near-interface O vacancy with H incorporated in an amorphous Al2O3/bixbyite In2O3(001) stack, in the amorphous Al2O3, 0.1 Å away from interface 1 | HSE06 (remark: one site in one model; a nearby site is lower; a lower state of another sort isn't counted; a lower structure may be missing; the passivant doesn't stay bonded at the defect; not checked against measurements) | Eb(H) at constant q = +2 (vs. free H atom, Eb > 0 means bound) 2.72 eV | binding energy with respect to free atomic hydrogen (positive if bound) for EF at the valence band edge of bixbyite-type In2O3 5.26 eV | E_bind(H) (isolated-atom reference, exothermic positive, EF at midgap of bixbyite In2O3) 3.95 eV | H binding energy relative to the gas-phase atom (positive when bound, electron chemical potential at the CBM of bixbyite In2O3) 3.00 eV
C dangling bond (backed by three Si, a C adatom over a second-layer C) with added H near the interface of SiO2 on the polar faces of 4H-SiC (model 2), 0.4 Å from interface 1 on the amorphous SiO2 side, Si-face (0001) 4H-SiC/SiO2 interface | HISS (remark: one site in one model; a lower structure may be missing; the same calculation in HSE06 missed its lab check) | Eb(H) at constant q = 0 (vs. free H atom, Eb > 0 means bound) 4.71 eV | H binding energy Eb (free-atom reference, positive if bound, EF at 4H-SiC midgap) 3.67 eV | binding energy relative to an isolated H atom with the Fermi level at the conduction band minimum of 4H-SiC (positive = bound) 4.71 eV
Al substituting for Ga, with H added, near the a-SiO2/a-InGaZnO4 interface, in the amorphous InGaZnO4, 0.3 Å away from interface 1 | r2SCAN (remark: one site in one model; not checked against measurements) | H binding energy with EF at the valence band edge of a-InGaZnO4 (free-atom reference, positive = bound) 4.71 eV | H binding energy with EF at midgap of a-InGaZnO4 (free-atom reference, positive = bound) 3.96 eV | E_bind of H (isolated-atom reference, positive = stable against loss of the atom), EF at the amorphous InGaZnO4 CBM 3.20 eV
substitutional C on the Si site with added H near the SiO2/Si(001) interface, 3.8 Å from interface 1 on the Si side | HSE06 (remark: one site in one model; not checked against measurements) | Eb(H) at constant q = 0 (vs. free H atom, Eb > 0 means bound) 1.92 eV | E_bind (isolated H atom reference, EF = E_VBM(Si), > 0 if bound) 1.92 eV | H detachment energy to a free atom (electron chemical potential at Si midgap, positive if bound) 1.92 eV | H binding energy with respect to the isolated atom, Fermi energy at the conduction-band edge of Si (positive if binding is favourable) 2.03 eV